{"compound": "ZrTa2AlC2", "space_group": "P63/mmc", "system": "(0001) surface, slab: large", "method": "r2SCAN", "adsorption energy of H by r2SCAN [eV]": -1.353}
{"compound": "orthorhombic ScNiIn(311) surface", "space_group": "Pmma, No. 51", "system": "slab: large", "method": "r2SCAN", "adsorption energy of H by r2SCAN [eV]": -0.986}
{"compound": "Fe7Al", "space_group": "I4/mmm", "system": "(001) surface", "method": "r2SCAN", "adsorption energy of H by r2SCAN [eV]": -0.33, "adsorption energy of CH3 by r2SCAN [eV]": 0.40, "adsorption energy of H less that of CH3 by r2SCAN [eV]": -0.73}
{"compound": "monoclinic trititanium pentaoxide(001) surface", "space_group": "C2/m, No. 12", "method": "r2SCAN", "adsorption energy of H by r2SCAN [eV]": 0.17}
{"compound": "tetragonal Ni5Be4Zn(001) surface", "space_group": "P4/mmm, No. 123", "method": "r2SCAN", "adsorption energy of H by r2SCAN [eV]": -0.475, "adsorption energy of CO by r2SCAN [eV]": -1.30, "adsorption energy of H less that of CO by r2SCAN [eV]": 0.82}
{"compound": "cubic AlTi3N4(100) surface", "space_group": "Pm-3m, No. 221", "method": "r2SCAN", "adsorption energy of H by r2SCAN [eV]": -0.79, "adsorption energy of OH by r2SCAN [eV]": -1.911, "adsorption energy of H less that of OH by r2SCAN [eV]": 1.12}
{"compound": "cubic MnPd7(111) surface", "space_group": "Fm-3m, No. 225", "method": "r2SCAN", "adsorption energy of H by r2SCAN [eV]": -0.68, "adsorption energy of S by r2SCAN [eV]": -1.585, "adsorption energy of H less that of S by r2SCAN [eV]": 0.90}
{"compound": "rutile tantalum(IV) oxide(100) surface", "space_group": "P42/mnm, No. 136", "method": "r2SCAN", "adsorption energy of H by r2SCAN [eV]": -0.22}
{"compound": "orthorhombic Zr2S3(100) surface", "space_group": "Fddd, No. 70", "system": "slab: large", "method": "r2SCAN", "adsorption energy of H by r2SCAN [eV]": 0.31, "adsorption energy of OH by r2SCAN [eV]": -1.288, "adsorption energy of H less that of OH by r2SCAN [eV]": 1.60}
{"compound": "hexagonal UCoGa(11-21) surface", "space_group": "P-62m, No. 189", "method": "r2SCAN", "adsorption energy of H by r2SCAN [eV]": -0.69, "adsorption energy of O by r2SCAN [eV]": -2.22, "adsorption energy of H less that of O by r2SCAN [eV]": 1.53}
{"compound": "tetragonal HfPd5Si", "space_group": "P4/mmm, No. 123", "method": "r2SCAN", "adsorption energy of H by r2SCAN [eV]": -0.43, "adsorption energy of O by r2SCAN [eV]": -0.01, "adsorption energy of H less that of O by r2SCAN [eV]": -0.42}
{"compound": "triclinic CuNi9O10(2-21) surface", "space_group": "P-1, No. 2", "method": "r2SCAN", "adsorption energy of H by r2SCAN [eV]": 0.21}
{"compound": "KPtIn3", "space_group": "Pnma", "system": "(101) surface", "method": "r2SCAN", "adsorption energy of H by r2SCAN [eV]": -0.29}
{"compound": "cubic perovskite BaNbO3(100) surface", "space_group": "Pm-3m, No. 221", "method": "r2SCAN", "adsorption energy of H by r2SCAN [eV]": -0.41}
{"compound": "Nb3B3C", "space_group": "Cmcm", "system": "(010) surface", "method": "r2SCAN", "adsorption energy of H by r2SCAN [eV]": -0.85}
{"compound": "monoclinic TaCo2B2(31-1) surface", "space_group": "C2/m, No. 12", "system": "slab: large", "method": "r2SCAN", "adsorption energy of H by r2SCAN [eV]": -0.61, "adsorption energy of CH3 by r2SCAN [eV]": -0.13, "adsorption energy of H less that of CH3 by r2SCAN [eV]": -0.48}